DFT results

KPd2Si2 (I4/mmm); PBEsol; direction-averaged CLTE (PBEsol, full QHA, T = 300 K) 24.7 ppm/°C; PBEsol percentage of the other modes' thermal expansion cancelled at 300 K by phonons that stiffen on expansion 0.0 %
AgBrCsTe (P4/nmm); PBEsol; direction-averaged CLTE (PBEsol, full QHA, T = 300 K) 34.6 ppm/°C; PBEsol percentage of the other modes' thermal expansion cancelled at 300 K by phonons that stiffen on expansion 1 %; isentropic temperature-pressure coefficient (PBEsol, 300 K) 20.8 K/GPa
Hg3Tl (Pm-3m); PBEsol; direction-averaged CLTE (PBEsol, full QHA, T = 300 K) 86.9 ppm/°C; PBEsol percentage of the other modes' thermal expansion cancelled at 300 K by phonons that stiffen on expansion 0.0 %; isentropic temperature-pressure coefficient (PBEsol, 300 K) 22.6 K/GPa
Li2CuZn3 (P-3m1); PBEsol; direction-averaged CLTE (PBEsol, full QHA, T = 300 K) 32.2 ppm/°C; PBEsol percentage of the other modes' thermal expansion cancelled at 300 K by phonons that stiffen on expansion 0.0 %
P2ThY (R-3m); PBEsol, fully quasi-harmonic; direction-averaged CLTE (PBEsol, full QHA, T = 300 K) 7.7 ppm/°C
NbPdPt (Imm2); PBEsol; direction-averaged CLTE (PBEsol, full QHA, T = 300 K) 8.7 ppm/°C; PBEsol percentage of the other modes' thermal expansion cancelled at 300 K by phonons that stiffen on expansion 0.0 %; mismatch of mean α_L(300–1000 K) with 8 × 10⁻⁶ K⁻¹ (DFT-PBEsol) 0.7 ppm/°C
Heusler HoPbPd2; PBEsol; direction-averaged CLTE (PBEsol, full QHA, T = 300 K) 24.1 ppm/°C; fraction of the positive contribution to thermal expansion canceled by modes with negative Grüneisen parameters at 300 K (PBEsol) 0.0 %
Ni2Pa (Fd-3m); PBEsol; direction-averaged CLTE (PBEsol, full QHA, T = 300 K) 14.1 ppm/°C; PBEsol percentage of the other modes' thermal expansion cancelled at 300 K by phonons that stiffen on expansion 0.0 %
AlCSm2Th (P4_2/mmc); PBEsol; direction-averaged CLTE (PBEsol, full QHA, T = 300 K) 4.8 ppm/°C; PBEsol percentage of the other modes' thermal expansion cancelled at 300 K by phonons that stiffen on expansion 24 %; PBEsol magnitude of the mean linear thermal expansivity at T = 300 K 4.6 ppm/°C
Al7Hf6 (R-3m); PBEsol; direction-averaged CLTE (PBEsol, full QHA, T = 300 K) 9.1 ppm/°C; PBEsol percentage of the other modes' thermal expansion cancelled at 300 K by phonons that stiffen on expansion 0.0 %
MoZn9 (P-3m1); PBEsol; direction-averaged CLTE (PBEsol, full QHA, T = 300 K) 20.0 ppm/°C; PBEsol percentage of the other modes' thermal expansion cancelled at 300 K by phonons that stiffen on expansion 0.0 %; mean linear CTE mismatch vs 21 × 10⁻⁶/K at 300 K (PBEsol) 3.2 ppm/°C
BaPt4Sb12 (Im-3); PBEsol; direction-averaged CLTE (PBEsol, full QHA, T = 300 K) 8.6 ppm/°C; PBEsol percentage of the other modes' thermal expansion cancelled at 300 K by phonons that stiffen on expansion 7 %
N5Ta4 (I4/m); PBEsol; direction-averaged CLTE (PBEsol, full QHA, T = 300 K) 5.3 ppm/°C; PBEsol percentage of the other modes' thermal expansion cancelled at 300 K by phonons that stiffen on expansion 0.0 %
Au5Ba (P6/mmm); PBEsol; direction-averaged CLTE (PBEsol, full QHA, T = 300 K) 18.3 ppm/°C; PBEsol percentage of the other modes' thermal expansion cancelled at 300 K by phonons that stiffen on expansion 0.0 %; mean linear CTE mismatch vs 21 × 10⁻⁶/K at 300 K (PBEsol) 5.1 ppm/°C
PaPtSn (F-43m); PBEsol; direction-averaged CLTE (PBEsol, full QHA, T = 300 K) 7.9 ppm/°C; PBEsol percentage of the other modes' thermal expansion cancelled at 300 K by phonons that stiffen on expansion 0.0 %
Ac4PdTl12 (Im-3m); PBEsol; direction-averaged CLTE (PBEsol, full QHA, T = 300 K) 23.6 ppm/°C; PBEsol percentage of the other modes' thermal expansion cancelled at 300 K by phonons that stiffen on expansion 0.0 %; mean linear CTE mismatch vs 21 × 10⁻⁶/K at 300 K (PBEsol) 0.9 ppm/°C